| Crystal | System | Functional | Remark | a [angstrom] | c-axis lattice constant [angstrom] |
|---|---|---|---|---|---|
| Be and Zr co-doped wurtzite GaN (25% and 25% of cation sites, respectively) | fully relaxed, single Ga24Be12Zr12N48 SQS | PBEsol | not checked against measurements | 3.231 | 4.996 |